Simulation summary

Mg2BeCd3Te6 (space group P3m1) (-1.5% biaxial strain in the (0001) plane) was studied in r²SCAN, where its calculated energy band gap equals 1.59 eV.